Simulation summary

Calculations on 10H-CSi [P3m1, No. 156] (+1% (10-10) biaxial strain) with DD-r2SCANH yield a calculated Eg of 3.11 eV. Experiment gives unstrained CSi (4H, P63mc) a band gap of 3.26 eV (300 K).
Calculations on monoclinic Mg3O4Zn [C2/m, No. 12] (+0.75% (100) biaxial strain) with r2SCAN yield a κl,avg (300 K) of 14.09 W m⁻¹ K⁻¹ and a mean phonon thermal conductivity κph at 300 K, excluding phonon-isotope scattering of 14.60 W m⁻¹ K⁻¹.
With LDA, we obtain for Na2ScSbSe4 [P2/m] a calculated Eg^dir of 1.238 eV.
Calculations on orthorhombic LaZn [Imma, No. 74] with SCAN+rVV10 yield a mean density of states in a window of roughly ±0.2 eV centred on EF of 0.821 states/eV per atom and a mean Fermi velocity ⟨vF⟩ of 4.001 10⁵ m/s.
With PET-OMAD-S (machine-learned potential), we obtain for tetragonal CdK2MgSb2 [P-4m2, No. 115] (remark: without LO-TO splitting) a highest phonon wavenumber at q = 0 (without LO–TO splitting) of 235 cm^-1.
With vdW-DF3-opt2, we obtain for orthorhombic AuNi2Zn [Cmmm, No. 65] a calculated Eg of 0.00 eV.
With PBEsol, we obtain for orthorhombic AuCsMgTe2 [Cmme, No. 67] (-1.5% (010) biaxial strain) (remark: without LO-TO splitting) a highest phonon wavenumber at q = 0 (without LO–TO splitting) of 287 cm^-1.
With M06-SX, we obtain for monoclinic Cl2O2Pb2Zn [C2/m, No. 12] a calculated Eg of 3.83 eV.